Calculated properties

Calculations on Cl₃TiTl [No. 2] with r²SCAN+U yield a calculated band gap of 2.0 eV. With GW (G0W0 from r²SCAN), we obtain for Br₂ClCsGe [No. 8] (start: r²SCAN) a calculated band gap of 2.5 eV.